DFT results

rhombohedral Al7Cs (R-3m) by PBE → net magnetization 0.00 Bohr magnetons per atom
cubic YOF (F-43m) by r2SCAN → net magnetization 0.00 Bohr magnetons per atom
K3Lu2Cu3S6 (C2/m) by r2SCAN → net magnetization 0.00 Bohr magnetons per atom
tetragonal Al6AcBa (P4/nmm) by r2SCAN (remark: the magnetic order is undecided) → net magnetization 0.09 Bohr magnetons per atom
trigonal V2TlNaK2O6F2 (P-3m1) by BEEF-vdW → net magnetization 0.00 Bohr magnetons per atom
β-Ga2O3 (C2/m) by r²SCAN+rVV10 → net magnetization 0.00 Bohr magnetons per atom
trigonal PbNa2F6 (P-31m) by r²SCAN+rVV10 → net magnetization 0.00 Bohr magnetons per atom
monoclinic ZnNaKO2 (C2/c) by r2SCAN → net magnetization 0.00 Bohr magnetons per atom
tetragonal PaGeSe (I4/mmm) by r²SCAN+rVV10 (remark: the magnetic order is undecided) → net magnetization 0.09 Bohr magnetons per atom
tetragonal Bi2Mg2Ba2O (I4/mmm) by r²SCAN+rVV10 → net magnetization 0.00 Bohr magnetons per atom
calcite (CaCO3) by r²SCAN+rVV10 → net magnetization 0.00 Bohr magnetons per atom
rhombohedral PdSe (R-3m) by r²SCAN+rVV10 → net magnetization 0.00 Bohr magnetons per atom
tetragonal ZnBa2O2Se (P4/mmm) by PBE → net magnetization 0.00 Bohr magnetons per atom
rock-salt LaSe by r²SCAN+rVV10 → net magnetization 0.00 Bohr magnetons per atom
Cu2Be (I4/mmm) by PBEsol → net magnetization 0.00 Bohr magnetons per atom
cubic SnCuLi2 (F-43m) by r2SCAN → net magnetization 0.00 Bohr magnetons per atom
cubic IrTbSb (F-43m) by r2SCAN (remark: 4f moments left out) → net magnetization 0.00 Bohr magnetons per atom
hexagonal NiFeP (P-62m) by r2SCAN → net magnetization 0.00 Bohr magnetons per atom
cubic BeRb2SiO4 (F-43m) by r2SCAN → net magnetization 0.00 Bohr magnetons per atom
orthorhombic Al2CuCa (Cmcm) by r2SCAN → net magnetization 0.00 Bohr magnetons per atom
tetragonal ordered GaHf0.5Zr0.5Se (P4mm) by r²SCAN+rVV10 → net magnetization 0.00 Bohr magnetons per atom
tetragonal Ni4Ce3Si4 (I4/mmm) by r2SCAN → net magnetization 0.22 Bohr magnetons per atom
tetragonal Ni4SiP (P4/mmm) by r2SCAN (remark: the magnetic order is undecided) → net magnetization 0.04 Bohr magnetons per atom
tetragonal SnPtIrP (I4mm) by r2SCAN → net magnetization 0.00 Bohr magnetons per atom
tetragonal AlHg2CuTe4 (I-42m) by r²SCAN+rVV10 → net magnetization 0.00 Bohr magnetons per atom
AgGaTeS (Cc) by r²SCAN+rVV10 → net magnetization 0.00 Bohr magnetons per atom
orthorhombic GaFe3Cr2Ge (Cmmm) by r2SCAN → net magnetization 0.40 Bohr magnetons per atom
tetragonal Ir2CsSi2 (I4/mmm) by PBE → net magnetization 0.00 Bohr magnetons per atom
orthorhombic IrB2 (Pmmn) by r²SCAN+rVV10 → net magnetization 0.00 Bohr magnetons per atom
hexagonal Th2COSe (P63mc) by r²SCAN+rVV10 → net magnetization 0.00 Bohr magnetons per atom
tetragonal HfPb2O6 (P42/mnm) by HSE06+D3 → net magnetization 0.00 Bohr magnetons per atom
orthorhombic SnKF3 (Pnma) by r2SCAN → net magnetization 0.00 Bohr magnetons per atom